First-principles data

* monoclinic InGaO3 in C2/m, (001) surface, 11.8 Å film: rev-vdW-DF2 (remark: doubtful: it includes the strain energy of another functional's geometry) surface energy per unit area 1.53 J m⁻²
* orthorhombic Ta2O5(110) slab in Cmmm, no. 65, 11.0 Å film: SCAN (remark: doubtful: it includes the strain energy of another functional's geometry) surface energy per unit area 0.71 J m⁻²
* GeSiO4 in P2/c, (001) surface, 4.7 Å film: DFT (PBE) (remark: doubtful) surface energy per unit area 0.56 J m⁻²
* FeCo4 in C2/m, (001) surface, 5.3 Å film: PET-OMat-S (machine-learned potential) surface energy per unit area 2.59 J m⁻²